NbOCl3 (P42/mnm) / r2SCAN+rVV10 shifted to the HSE06 gap / refractive index at 589 nm (across c): 2.24 / refractive index at 589 nm (along c): 2.28
C9H10BF3N3P (P21) / r2SCAN+rVV10 shifted to the HSE06 gap / refractive index at 589 nm (at 40° from c): 1.66 / refractive index at 589 nm (along b): 1.75 / refractive index at 589 nm (at 44° from a): 1.91
C19H18FNO (P21, monoclinic) / r2SCAN+rVV10 shifted to the HSE06 gap / refractive index at 589 nm (along c): 1.69 / refractive index at 589 nm (along b): 1.82 / refractive index at 589 nm (perpendicular to the bc plane): 1.84
O12P4RbSm (C2/c, monoclinic) / r2SCAN shifted to the HSE06 gap / refractive index at 589 nm (at 11° from a): 1.61 / refractive index at 589 nm (along b): 1.61 / refractive index at 589 nm (at 32° from c): 1.63